DFT results

We ran LAK on ordered CdSe₀.₂₅S₀.₂₅Te₀.₅ (#6) and found that its effective mass of electrons is 0.13 m_e. When Ag₃Hg (#221) (at the lattice parameters of HgTi₃) is calculated with LDA, the elastic tensor component C44 is 56.57 GPa, the ν (Hill average) is 0.392, the polycrystalline longitudinal sound velocity is 3.921 km/s, the transverse wave speed cT in a polycrystalline solid is 1.651 km/s and the θD from elastic constants is 218.6 K. We ran LDA on AlBN2 (P-6m2) and found that its formation enthalpy is -0.85 eV atom⁻¹. We ran PET-OMat-S (machine-learned potential) on Ni₂CaO₄ (#88) and found that its V/N is 11.7 Å^3/atom. When a free-standing 2D crystal of manganese dichloride is calculated with PBEsol (remark: not the ground state), the E_vac − E_CBM is 4.58 eV. We ran PBEsol on 6H-zinc(II) selenide (P63mc before relaxation) and found that its polycrystalline shear modulus in the Voigt-Reuss-Hill approximation is 28.76 GPa, its Hill-averaged Young's modulus is 75.24 GPa, its elastic tensor component C11 is 106.8 GPa, its elastic tensor component C12 is 49.93 GPa and its elastic tensor component C13 is 38.42 GPa. As measured, ZnSe (F-43m) has a shear modulus of 29.1 GPa and a Young's modulus of 70 GPa (polycrystal, CVD). When PbBrI (#216) (external pressure of 4 GPa) is calculated with PET-OMAD-S+D3(BJ) (machine-learned potential), the lowest zone-center optical phonon frequency (negative if imaginary) is 81.78 cm-1. When InMnF₅ (#63) is calculated with PBE+U, the largest on-site spin moment is 4.680 μ_B.